DFT results

- HCl-adsorbed bixbyite In2O3(111) (6.8 HCl/nm², initially bare), periodic surface cell, 1.78 nm² in area: r2SCAN+rVV10 (remark: a rebuilt layer, which a real surface needn't reach; from a provisional projection) baseline mean ICOHP per surviving O–In back bond, prior to modification, surface O that goes on to bond 1 added H -3.97 eV, ICOHP_avg,after of retained O–In back bonds for surface O coordinated by 1 added H -3.24 eV